Simulation summary

| crystal | space group | method | remark | transverse speed of sound in a polycrystal [km/s] | elastic Debye temperature [K] |
|---|---|---|---|---|---|
| Ga5AlP3As3 | P3m1 | PBEsol | - | 3.231 | 384.5 |
| InY | R-3m, no. 166 | PBEsol | - | 1.923 | 218.2 |
| Mg2ScWS3O3 | P1 | PET-OMAD-S (machine-learned potential) | - | 2.887 | 385.9 |
| Ag$_{5}$Mg$_{4}$PdSn$_{2}$ | Cm, no. 8 | PBEsol | - | 1.798 | 230.0 |
| Ca$_{6}$HfS$_{3}$Se$_{5}$ | Fmm2, no. 42 | MACE-MPA-0 (machine-learned potential) | - | 2.817 | 311.1 |
| F$_{6}$MnW | R-3, no. 148 | PBEsol | - | 1.518 | 196.3 |
| MoPtRhW | Pmmm, no. 47 | PBEsol | - | 3.239 | 438.4 |
| Fe2Co3Pt | P4mm | PBEsol | doubtful: it relaxed to a cell whose proportions differ from the given one's by over 8% | 2.816 | 414.4 |
| Al$_{7}$In$_{5}$Ru$_{4}$ | Cm, no. 8 | PBEsol | - | 3.124 | 388.1 |
| VPd6In | P4/mmm | PBEsol | - | 2.686 | 364.4 |
| Br$_{6}$CrMg | R-3, no. 148 | PBEsol | - | 1.968 | 223.3 |
| NPSr$_{2}$ | Cm, no. 8 | PBEsol | - | 2.104 | 237.6 |
| GeMg$_{4}$Sb$_{8}$Sn$_{3}$ | P1, no. 1 | PBEsol | - | 1.843 | 190.6 |
| SrGaB2S3O3 | P1 | SevenNet-0 (machine-learned potential) | doubtful: it relaxed to a cell whose proportions differ from the given one's by over 8% | 2.599 | 344.0 |
| Ba2Ca2Ag4AsP3 | Cm | PET-MAD-S 1.6 (machine-learned potential) | - | 2.467 | 283.9 |
| V2Ni4Al3Ga3 | I4/mmm | PET-OMat-S (machine-learned potential) | - | 2.970 | 423.1 |
| SrBrCl | F-43m | PET-OMAD-S (machine-learned potential) | - | 1.653 | 178.4 |
| HfOS$_{2}$Zn | Cc, no. 9 | HSE06 | - | 2.881 | 369.2 |
| Nb$_{4}$Si$_{4}$TaTi | P4/m, no. 83 | PET-OMat-S (machine-learned potential) | - | 3.861 | 507.7 |
| MgSe$_{3}$TeZn$_{3}$ | Cm, no. 8 | MACE-MPA-0 (machine-learned potential) | - | 2.072 | 232.7 |
| Na2H2SSe | Pm | PBEsol | - | 1.746 | 223.8 |
| TiV3O6 | R3 | PET-OMat-S (machine-learned potential) | - | 3.849 | 581.8 |
| Ca4Cd4SiGe3 | I4mm | PET-OMat-S (machine-learned potential) | - | 2.377 | 271.8 |
| BaLaZn3In | P3m1 | PBEsol | - | 1.620 | 182.6 |